Simulation summary

isolated slab with 6 metal-atom layers built from bulk P42/nmc ZrO2 in the (101) orientation, clean slab co-doped (1 Al_Zr, 1 F_O) per 45 Å² cell, dopants in the cation layer beneath the outermost one, indexed on a 3.6 × 3.6 × 5.2 Å cell by PBEsol on r2SCAN+rVV10 geometries (remark: not checked against measurements) => energy of solution per Al ion, corundum and HF taken up, monoclinic ZrO2 and H2O given off 0.001 eV per Al, doping-induced shift of the dopant-side vacuum level relative to the far-side vacuum level -0.04 eV
6-cation-layer rutile (P42/mnm) TiO2(110) slab in vacuum, 2×1 cell, bare, 2 Al_Ti + 1 V_O per 38 Å² cell, dopants in the second cation layer by r2SCAN+rVV10 (remark: not checked against measurements) => solution energy (taking up corundum and giving off rutile TiO2) 1.015 eV per Al, doping-induced shift of the dopant-side vacuum level relative to the far-side vacuum level 0.52 eV